First-principles data

intermetallic Sr3Au4Zn4 (Immm, No. 71)
functional: DFT-r2SCAN
formation energy per atom: -0.60 eV/atom

NaNi2IO6 (R3, No. 146)
functional: DFT-HSE06
theoretical band gap: 3.43 eV

thallium rhodium fluoride (Tl3RhF7) (P1, No. 1)
functional: r²SCAN+rVV10
formation energy per atom: -1.91 eV/atom

SnNb3(PO4)6 (R3, No. 146), 119Sn Mössbauer spectrum
functional: DFT-r2SCAN
isomer shift (IS) at the Sn site relative to CaSnO3 or SnO2: -0.38 mm/s
QS(Sn): -0.06 mm/s
electric field gradient Vzz at Sn: 0.76 ×10²¹ V/m²
asymmetry parameter of the electric field gradient at Sn: 0.00